Simulation summary

Task: estimate the r2SCAN+rVV10 result for AuI2Cl [#11].
Answer: mass density 6.36 g/cm3 and cohesive energy (E_coh) 2.15 eV atom⁻¹

Task: estimate the DFT (PBE) result for YCo2 [#194].
Answer: mass density 7.39 g/cm3, signed distance to the hull of all other phases (positive above) 16 meV per atom, cohesive energy (E_coh) 4.91 eV atom⁻¹ and Fermi-level density of states 1.40 per eV per atom

Task: estimate the DFT (PBE) result for Cs6Te2S [#164].
Answer: mass density 3.58 g/cm3, signed distance to the hull of all other phases (positive above) 13 meV per atom and cohesive energy (E_coh) 2.38 eV atom⁻¹

Task: estimate the DFT (r2SCAN) result for Gd4Mg2Ni2Ag [#65].
Answer: mass density 6.82 g/cm3, cohesive energy (E_coh) 3.74 eV atom⁻¹ and Fermi-level density of states 0.874 per eV per atom